Computed values

r²SCAN (on a learned potential's structures, which DFT didn't relax again where its forces were small, with any size correction from that potential's own relaxations) gives magnesium oxide (ion: H, by: interstitial, directions: 1) an interstitial H migration barrier along the lowest-energy path of 0.31 eV.